Computed values

Task: estimate the r2SCAN+rVV10 result for an M-phase (P21/c) ZrO2 (-101) film with 8 layers of metal ions and vacuum on both sides (3 × (O → NH) per face per cell, cell area 35 Å²) (remark: not checked against measurements; sensitive to the arrangement of H; the k-mesh can miss a band edge).
Answer: depth of the bulk conduction band minimum below the mean vacuum level of the two faces 1.32 eV

Q: What does HSE06 on r2SCAN+rVV10 geometries give for an unsupported 6-cation-layer (010) slab cleaved from ferroelectric o-HfO2 (Pca21) (polar axis: c, adsorbed HCl: 1 per face, cell area: 26 Å²) (remark: not checked against measurements; sensitive to the arrangement of H; the k-mesh can miss a band edge)?
A: The depth of the bulk conduction band minimum below the mean vacuum level of the two faces is 3.14 eV.